Q: What does r2SCAN+rVV10 give for wurtzite ZnO with Mg on 33.3% of the cation sites ((0001) film at -2% biaxial strain, one quasi-random Zn32Mg16O48 cell, lowest unconstrained path found for polarization reversal in 48 formula units) (remark: not checked against measurements)?
A: The polarization reversal barrier is 68.3 meV per formula unit.

Q: What does HSE06 on r2SCAN+rVV10 geometries give for Hf₀.₅Zr₀.₅O₂ (Pca2₁) ((111) film biaxially strained by +3%, one Hf₁₆Zr₁₆O₆₄ SQS, P reversal in 32 f.u., lowest path found, path unconstrained) (remark: not checked against measurements)?
A: The polarization reversal barrier is 20.0 meV per formula unit.

Task: estimate the r2SCAN+rVV10 result for AlN (wurtzite), Sc content 27.1% of cation sites ((0001) film biaxially strained by 0%, one Al₃₅Sc₁₃N₄₈ SQS, P reversal in 48 f.u., lowest path found, path unconstrained) (remark: not checked against measurements).
Answer: polarization reversal barrier 74.7 meV per formula unit

Task: estimate the HSE06 on r2SCAN+rVV10 geometries result for the polar Pca2₁ phase of HfO₂ with 3.12 cat.% Ba and compensating vacancies on 1.56% of O sites ((001)-oriented film at -1% epitaxial strain, biaxial, one Hf₃₁BaO₆₃ special quasirandom structure, uniform switching through the t-phase) (remark: not checked against measurements).
Answer: polarization reversal barrier 87.9 meV per formula unit

Q: What does r2SCAN+rVV10 give for the polar Pca2₁ phase of Hf₀.₅Zr₀.₅O₂ with 3.12 cat.% Ca and compensating vacancies on 1.56% of O sites (film orientation (001), biaxial strain -2%, one Zr₁₆Hf₁₅CaO₆₃ SQS, switching path: uniform, via Pbcm, oxygen through the cation planes) (remark: not checked against measurements)?
A: The polarization reversal barrier is 133.2 meV per formula unit, the reaction energy of polarization switching, E_final − E_initial, without dopant rearrangement is 0.9 meV per formula unit and the spontaneous polarization P_s (half the switched charge along c) is 64.9 μC/cm2.

Task: estimate the HSE06 on r2SCAN+rVV10 geometries result for Pca2_1 Hf₀.₅Zr₀.₅O₂:(Al,Ga) with 3.12% Al and 3.12% Ga on the cation sublattice and 1.56% charge-compensating V_O on the O sublattice (stress-free cell, one SQS of composition Hf₁₅Zr₁₅AlGaO₆₃, uniform +P to -P reversal, polar ↔ spacer layers) (remark: not checked against measurements).
Answer: polarization reversal barrier 41.6 meV per formula unit

Task: estimate the PBEsol result for Pca2_1 ZrO₂:(Y,Ce) with 6.25% Y and 3.12% Ce on the cation sublattice and 1.56% charge-compensating V_O on the O sublattice (fully relaxed, one Zr₂₉Y₂CeO₆₃ SQS, uniform switching through the tetragonal P4_2/nmc structure) (remark: not checked against measurements).
Answer: polarization reversal barrier 30.4 meV per formula unit, reaction energy of polarization switching, E_final − E_initial, without dopant rearrangement 21.4 meV per formula unit and spontaneous polarization P_s (half the switched charge along c) 46.1 μC/cm2

Task: estimate the PBEsol result for the polar Pca2₁ phase of ZrO₂ with 3.12 cat.% Sr and compensating vacancies on 1.56% of O sites ((111) epitaxial film, biaxial strain of -1%, alloy modelled by one Zr₃₁SrO₆₃ SQS, spatially uniform switching where the spacer layers turn polar and the polar layers turn into spacers) (remark: not checked against measurements).
Answer: polarization reversal barrier 43.6 meV per formula unit, reaction energy of polarization switching, E_final − E_initial, without dopant rearrangement 26.3 meV per formula unit and spontaneous polarization P_s (half the switched charge along c) 51.0 μC/cm2

Q: What does r2SCAN+rVV10 give for polar orthorhombic (Pca21) HfO2 with C on 3.12% of the cation sites (stress-free, one quasi-random Hf31CO64 cell, uniform polarization reversal with oxygen crossing the cation planes, through Pbcm) (remark: not checked against measurements)?
A: The polarization reversal barrier is 224.2 meV per formula unit, the reaction energy of polarization switching, E_final − E_initial, without dopant rearrangement is 0.0 meV per formula unit and the spontaneous polarization P_s (half the switched charge along c) is 70.1 μC/cm2.

Q: What does r2SCAN give for Pca2_1 ZrO₂:(Gd,Sc) with 6.25% Gd and 6.25% Sc on the cation sublattice and 3.12% charge-compensating V_O on the O sublattice (zero stress, single Zr₂₈Gd₂Sc₂O₆₂ SQS, homogeneous polarization switching via Pbcm, O ions crossing the cation planes) (remark: not checked against measurements; a more distorted form of the stress-free polar phase is lower)?
A: The polarization reversal barrier is 146.9 meV per formula unit, the reaction energy of polarization switching, E_final − E_initial, without dopant rearrangement is -1.5 meV per formula unit and the spontaneous polarization P_s (half the switched charge along c) is 70.7 μC/cm2.

Task: estimate the r2SCAN+rVV10 result for cerium-doped Pca2_1 ZrO₂ (6.25% of cation sites) with the dopants filling neighbouring cation planes perpendicular to the polar c axis successively (polarization flipped uniformly in a stress-free Zr₃₀Ce₂O₆₄ cell, Pbcm route with oxygen moving to the other side of the cation planes) (remark: not checked against measurements).
Answer: polarization reversal barrier 126.8 meV per formula unit, reaction energy of polarization switching, E_final − E_initial, without dopant rearrangement -0.1 meV per formula unit and spontaneous polarization P_s (half the switched charge along c) 68.2 μC/cm2

Q: What does LDA give for wurtzite Al0.67Sc0.33N with Ga on 50% of the cation sites (stress-free, one quasi-random Ga24Sc16Al8N48 cell, lowest unconstrained path found for polarization reversal in 48 formula units) (remark: not checked against measurements)?
A: The polarization reversal barrier is 78.6 meV per formula unit.

Q: What does LDA give for polar orthorhombic (Pca21) ZrO2 with Ti on 6.25% of the cation sites ((001) film at -1% biaxial strain, one quasi-random Zr30Ti2O64 cell, uniform polarization reversal through the tetragonal structure) (remark: not checked against measurements)?
A: The polarization reversal barrier is 40.4 meV per formula unit, the reaction energy of polarization switching, E_final − E_initial, without dopant rearrangement is 2.6 meV per formula unit and the spontaneous polarization P_s (half the switched charge along c) is 60.1 μC/cm2.

Q: What does HSE06 on r2SCAN+rVV10 geometries give for GaN (wurtzite), Lu content 8.33% of cation sites ((0001) film biaxially strained by -2%, one Ga₄₄Lu₄N₄₈ SQS, P reversal in 48 f.u., lowest path found, path unconstrained) (remark: not checked against measurements)?
A: The polarization reversal barrier is 105.2 meV per formula unit.

Task: estimate the HSE06 on r2SCAN+rVV10 geometries result for wurtzite AlN with B on 8.33% of the cation sites ((0001) film at +3% biaxial strain, one quasi-random Al44B4N48 cell, lowest unconstrained path found for polarization reversal in 48 formula units) (remark: not checked against measurements).
Answer: polarization reversal barrier 73.6 meV per formula unit

Q: What does LDA give for polar orthorhombic (Pca21) ZrO2 with Mg on 3.12% of the cation sites and compensating vacancies on 1.56% of the O sites ((111) film at -1% biaxial strain, one quasi-random Zr31MgO63 cell, uniform polarization reversal with the polar and spacer layers swapping roles) (remark: not checked against measurements)?
A: The polarization reversal barrier is 41.6 meV per formula unit, the reaction energy of polarization switching, E_final − E_initial, without dopant rearrangement is 25.3 meV per formula unit and the spontaneous polarization P_s (half the switched charge along c) is 53.7 μC/cm2.

Task: estimate the r2SCAN result for HfO₂ (Pca2₁) ((001) film at +2% in-plane biaxial strain, single-domain switching via the tetragonal structure) (remark: not checked against measurements; the tetragonal structure is no minimum here, so the path may pass by others).
Answer: polarization reversal barrier 82.1 meV per formula unit and spontaneous polarization P_s (half the switched charge along c) 43.9 μC/cm2

Task: estimate the r2SCAN result for polar o-Hf₀.₅Zr₀.₅O₂ with 6.25% of the cations replaced by Ce ((111) film biaxially strained by +1%, one Hf₁₅Zr₁₅Ce₂O₆₄ SQS, P reversal in 32 f.u., lowest path found, path unconstrained) (remark: not checked against measurements; its saddle is one of uniform reversal).
Answer: polarization reversal barrier 44.2 meV per formula unit

Q: What does PBEsol give for polar o-Hf₀.₅Zr₀.₅O₂ with 6.25% of the cations replaced by Te (fully relaxed, one Hf₁₅Zr₁₅Te₂O₆₄ SQS, uniform switching through the tetragonal P4_2/nmc structure) (remark: not checked against measurements)?
A: The polarization reversal barrier is 71.8 meV per formula unit, the reaction energy of polarization switching, E_final − E_initial, without dopant rearrangement is 2.5 meV per formula unit and the spontaneous polarization P_s (half the switched charge along c) is 50.6 μC/cm2.

Task: estimate the HSE06 on r2SCAN+rVV10 geometries result for wurtzite AlN with Ge on 18.8% of the cation sites and compensating vacancies on 6.25% of the cation sites (stress-free, one quasi-random Al36Ge9N48 cell, lowest unconstrained path found for polarization reversal in 48 formula units) (remark: not checked against measurements).
Answer: polarization reversal barrier 67.1 meV per formula unit

Task: estimate the HSE06 on r2SCAN+rVV10 geometries result for wurtzite AlN with Sc on 33.3% of the cation sites, with the dopants filling adjacent basal planes in turn (stress-free, Al32Sc16N48 cell, lowest unconstrained path found for polarization reversal in 48 formula units) (remark: not checked against measurements).
Answer: polarization reversal barrier 55.8 meV per formula unit

Q: What does LDA give for wurtzite Ga0.75Sc0.25N with B on 16.7% of the cation sites (stress-free, one quasi-random Ga28Sc12B8N48 cell, uniform polarization reversal through the layered hexagonal structure) (remark: not checked against measurements)?
A: The polarization reversal barrier is 249.3 meV per formula unit and the reaction energy of polarization switching, E_final − E_initial, without dopant rearrangement is -13.3 meV per formula unit.

Task: estimate the r2SCAN result for wurtzite GaN with Y on 16.7% of the cation sites ((0001) film at -1% biaxial strain, one quasi-random Ga40Y8N48 cell, uniform polarization reversal through the layered hexagonal structure) (remark: not checked against measurements).
Answer: polarization reversal barrier 478.3 meV per formula unit and reaction energy of polarization switching, E_final − E_initial, without dopant rearrangement 3.7 meV per formula unit

Task: estimate the r2SCAN+rVV10 result for wurtzite Al₀.₇₅Sc₀.₂₅N with 6.25% Ca on the cation sublattice compensated by V_N on 2.08% of N sites (zero external stress, single Al₃₃Sc₁₂Ca₃N₄₇ SQS cell, concerted ferroelectric switching via layered hexagonal geometry) (remark: not checked against measurements).
Answer: polarization reversal barrier 88.1 meV per formula unit, reaction energy of polarization switching, E_final − E_initial, without dopant rearrangement 16.3 meV per formula unit and spontaneous polarization P_s (half the switched charge along c) 101.4 μC/cm2

Task: estimate the r2SCAN+rVV10 result for Gd/Nb co-substituted Pca2₁ HfO₂ (Gd on 6.25% of cation sites, Nb on 6.25% of cation sites) (stress-free cell, one SQS of composition Hf₂₈Gd₂Nb₂O₆₄, uniform +P to -P reversal, polar ↔ spacer layers) (remark: not checked against measurements; another path to the same state is lower).
Answer: polarization reversal barrier 79.6 meV per formula unit

Task: estimate the r2SCAN result for B4 Ga₀.₇₅Sc₀.₂₅N with 4.17% cation deficiency and 4.17% nitrogen deficiency in the form of charge-compensating vacancies (zero external stress, single Ga₃₄Sc₁₂N₄₆ SQS cell, concerted ferroelectric switching via layered hexagonal geometry) (remark: not checked against measurements; includes an atom's hop to another site).
Answer: polarization reversal barrier 286.0 meV per formula unit and reaction energy of polarization switching, E_final − E_initial, without dopant rearrangement 6.3 meV per formula unit

Task: estimate the r2SCAN+rVV10 result for the polar Pca2₁ phase of ZrO₂ with 6.25 cat.% Gd and compensating vacancies on 1.56% of O sites (film orientation (001), biaxial strain +3%, one Zr₃₀Gd₂O₆₃ SQS, switching path: uniform, via Pbcm, oxygen through the cation planes) (remark: not checked against measurements).
Answer: polarization reversal barrier 154.3 meV per formula unit, reaction energy of polarization switching, E_final − E_initial, without dopant rearrangement 13.2 meV per formula unit and spontaneous polarization P_s (half the switched charge along c) 72.2 μC/cm2

Task: estimate the LDA result for the polar Pca2₁ phase of HfO₂ with 6.25 cat.% Dy and compensating vacancies on 1.56% of O sites (zero stress, single Hf₃₀Dy₂O₆₃ SQS, homogeneous polarization switching via Pbcm, O ions crossing the cation planes) (remark: not checked against measurements).
Answer: polarization reversal barrier 160.7 meV per formula unit, reaction energy of polarization switching, E_final − E_initial, without dopant rearrangement 2.9 meV per formula unit and spontaneous polarization P_s (half the switched charge along c) 66.8 μC/cm2

Task: estimate the r2SCAN result for the polar Pca2₁ phase of Hf₀.₅Zr₀.₅O₂ with 6.25 cat.% Al and compensating vacancies on 1.56% of O sites (zero stress, one Hf₁₅Zr₁₅Al₂O₆₃ SQS supercell, best unconstrained minimum-energy path found for switching 32 f.u.) (remark: not checked against measurements).
Answer: polarization reversal barrier 28.5 meV per formula unit

Q: What does HSE06 on r2SCAN+rVV10 geometries give for wurtzite GaN with Zn on 25% of the cation sites and Hf on 25% of the cation sites (stress-free, one quasi-random Ga24Zn12Hf12N48 cell, lowest unconstrained path found for polarization reversal in 48 formula units) (remark: not checked against measurements)?
A: The polarization reversal barrier is 68.6 meV per formula unit.

Task: estimate the r2SCAN+rVV10 result for polar o-Hf₀.₅Zr₀.₅O₂ with 6.25% of the cations replaced by Ge (film orientation (111), biaxial strain 0%, one Hf₁₅Zr₁₅Ge₂O₆₄ SQS, switching path: uniform, via Pbcm, oxygen through the cation planes) (remark: not checked against measurements).
Answer: polarization reversal barrier 165.0 meV per formula unit, reaction energy of polarization switching, E_final − E_initial, without dopant rearrangement 0.7 meV per formula unit, spontaneous polarization P_s (half the switched charge along c) 77.1 μC/cm2 and spontaneous polarization P_s perpendicular to the film plane 45.1 μC/cm2

Task: estimate the r2SCAN+rVV10 result for the polar Pca2₁ phase of HfO₂ with 6.25 cat.% Al and compensating vacancies on 1.56% of O sites (film orientation (001), biaxial strain +2%, one Hf₃₀Al₂O₆₃ SQS, switching path: uniform, via Pbcm, oxygen through the cation planes) (remark: not checked against measurements).
Answer: polarization reversal barrier 180.2 meV per formula unit, reaction energy of polarization switching, E_final − E_initial, without dopant rearrangement 12.3 meV per formula unit and spontaneous polarization P_s (half the switched charge along c) 75.8 μC/cm2